Computed values

compound, system, functional, remark, (+1/0) charge-transition level measured from the valence-band top of bixbyite In2O3 [eV], transition level below conduction band of bixbyite In2O3 (+1/0) [eV], defect level (+1/0) above EV of a-Al2O3 [eV], "trap depth below the conduction band of amorphous Al2O3, +1/0 transition [eV]", (+1/-1) charge-transition level measured from the valence-band top of bixbyite In2O3 [eV], transition level below conduction band of bixbyite In2O3 (+1/-1) [eV]
extra hydrogen atom in an interstitial position near the boundary between Al2O3 (amorphous) and In2O3(001) (bixbyite), "bixbyite In2O3, d = 7.3 Å from interface 1, coordinated by 1 O for q = +1 and by 2 In for q = -1", HSE06, one site in one model; one charge is only metastable; its depth differs with its charge; this method missed its lab check, 5.33, -2.72, 5.42, 0.02, 3.79, -1.19